Computed values

Within HISS, a regular Ge-Ge bond near the GeO₂/Ge(001) interface with 2 H atoms added (at a depth of 1.1 Å in the Ge from interface 1) (remark: one site in one model; shallow levels aren't counted; the passivant doesn't stay bonded at the defect; its depth differs with its charge) is found to have a stable charge with the Fermi level at the VBM of Ge of 2 e and a stable charge with the Fermi level at the CBM of Ge of 0.00 e.